{"compound": "Mo2Se2Te4W", "space_group": "No. 156", "method": "r2SCAN+rVV10", "energy above the convex hull [meV atom⁻¹]": 65, "E_coh [eV/atom]": 4.32, "theoretical density [g/cc]": 7.82, "E_form (SOC) [eV/atom]": -0.329}
{"compound": "GaPS3Se", "space_group": "No. 1", "method": "r²SCAN", "electron effective mass along a direction 11° from the reciprocal axis c* [m_0]": 0.62, "electron effective mass at 16° from the a axis [m_0]": 1.1, "effective electron mass along a direction 16° from [010] [m_0]": 1.7}
{"compound": "Ag5Zn6", "space_group": "No. 71", "method": "r²SCAN", "electronic density of states at the Fermi level N(E_F) [per eV per atom]": 0.25}
{"compound": "Ca2Pd2Pt4P", "space_group": "I4/mmm", "method": "r²SCAN", "interband contribution to ε_2 at 0.5 eV": 67, "interband contribution to ε_2 at 0.75 eV": 66, "interband contribution to ε_2 at 1 eV": 39, "interband contribution to ε_2 at 1.25 eV": 28, "interband contribution to ε_2 at 1.5 eV": 20, "interband contribution to ε_2 at 2 eV": 17}